Computed values

crystal & system & functional & remark & harmonic O-H stretching frequency [cm⁻¹] & O-H bond length [Å] & net Bader charge of H [e] \\
\hline
H interstitial in 4:2:3 (In:Ga:Zn) amorphous In-Ga-Zn oxide & charge -1, as a hydroxyl whose O is bonded to Zn at 1.98 Å, In at 2.23 Å, In at 2.38 Å, with the next O 2.15 Å from H & r2SCAN & a learned potential made the glass; this method's wavenumbers just missed their lab check & 3611 & 0.973 & 0.57 \\